formula & space group & theory & V/N [A^3/atom] \\
\hline
intermetallic UV2 & Fd-3m & DFT-LDA & 15.1 \\
intermetallic CoNi2 & Cmcm & HSE & 11.1 \\